Pd5Fe3 (Cmmm, No. 65)
functional: optPBE-vdW
net moment: 1.32 μB/atom

ScMo2AlIn3 (Fmm2)
functional: MACE-MPA-0 (machine-learned potential)
energy of formation: -0.01 eV/atom

Pt4AlGa (Pmc21)
functional: AM05
calculated band gap: 0.00 eV

HfTa5N6 (P-3m1), B substituting for N (site 3 of 3), 1 in 24
functional: GGA-PBEsol
density of states within about 0.4 eV of the Fermi level: 0.324 states/eV per atom

SnSi3 (P3m1, No. 156), Ge at the Sn position (site 2 of 2), sublattice concentration 1/8
functional: GGA-PBEsol
density of states within about 0.4 eV of the Fermi level: 0.096 states/eV per atom

HfSc2Ge2(1 0 0) surface (P4/mbm, No. 127), 14.2 Å thick layer
functional: AM05
work function: 3.04 eV

Nb3NiSe6 (P6322), Co substituting for Ni, 1 in 4
functional: HSE06 hybrid DFT
remark: not the ground state
net spin moment of the cell: 8.295 μB
largest spin moment on one atom: 2.415 μB

purple plague (Al2Au) (Fm-3m, No. 225), Rh at the Al position, sublattice concentration 1/32
functional: GGA-PBEsol
remark: doubtful
density of states within about 0.4 eV of the Fermi level: 0.348 states/eV per atom

Ga3N2P (Cm), C substituting for N (site 3 of 4), 1 in 12
functional: r2SCAN meta-GGA
lattice constant a: 12.82 Å
lattice constant b: 3.342 Å
lattice constant c: 8.101 Å
mean distance from the doped site to its 4 nearest neighbours: 1.959 Å
change in volume per atom: 0.239 %

AuLaAs (P3m1, No. 156)
functional: HSE06 hybrid DFT
density of states within about 0.4 eV of the Fermi level: 0.415 states/eV per atom

ZnCuPt2(1 0 0) surface (I4/mmm, No. 139), 9.9 Å thick layer
functional: HSE06 hybrid DFT
remark: doubtful: it includes the strain energy of another functional's geometry
surface energy: 1.74 J/m2

AgRbI2 (I-4m2, No. 119), neutral Ag self-interstitial, pure-element reservoirs, 36-atom supercell
functional: PET-OMat-S+D3(BJ) (machine-learned potential)
defect formation energy: 1.20 eV

Zn6W (Fm-3m, No. 225), Mo at the W position, sublattice concentration 1/4
functional: GGA-PBEsol
substitution energy: -0.46 eV

GaZnAuTi (Pmmm, No. 47), neutral Zn-on-Ga antisite, periodic cell with 32 atoms
functional: GGA-PBEsol
density of states within about 0.4 eV of the Fermi level: 0.625 states/eV per atom

Cu3Nb4 (Cmmm, No. 65), Hf at the Nb position (15-fold site), sublattice concentration 1/16
functional: r2SCAN meta-GGA
lattice constant a: 4.960 Å
lattice constant b: 8.594 Å
lattice constant c: 5.029 Å
mean distance from the doped site to its 15 nearest neighbours: 2.989 Å
change in volume per atom: 0.759 %

CaBaSi(1 0 0) surface (Pnma, No. 62), 8.4 Å thick layer
functional: r2SCAN meta-GGA
work function: 3.56 eV

In3Pd3Mg (R-3m, No. 166), Ga at the In position, sublattice concentration 1/12
functional: TM
density of states within about 0.4 eV of the Fermi level: 0.405 states/eV per atom

Pt2ZrMg3 (Pmc21, No. 26), neutral vacancy on the Mg sublattice (next to 6 Mg, 4 Pt and 2 Zr), pure-element reservoirs, 24-atom supercell
functional: MACE-MPA-0 (machine-learned potential)
defect formation energy: 1.35 eV

ScTeI, Bi at the Te position in a sheet, sublattice concentration 1/12
functional: DFT-LDA
calculated widest gap near the Fermi level: 0.429 eV
calculated gap between filled and empty levels: 0.000 eV

Al2Pt4YMg(11-20) surface (R-3m, No. 166), 10.7 Å thick layer
functional: BEEF-vdW
remark: doubtful: it includes the strain energy of another functional's geometry
surface energy: 1.34 J/m2

Al3V2 (C2/m, No. 12), neutral vacancy on the Al sublattice (14-fold site), periodic cell with 30 atoms
functional: GGA-PBEsol
density of states within about 0.4 eV of the Fermi level: 0.637 states/eV per atom

InSbSe (Cm, No. 8)
functional: PBEsol+D3(BJ)
mean electron mass: 0.27 m_e

Al3Ga2Mg2(0 0 1) surface (C2/m, No. 12), 13.3 Å thick layer
functional: PET-MAD-S 1.6 (machine-learned potential)
surface energy: 0.73 J/m2

CsYCdBr6 (P312)
functional: optB88-vdW
remark: doubtful: it includes the strain energy of another functional's geometry
energy of formation: -1.87 eV/atom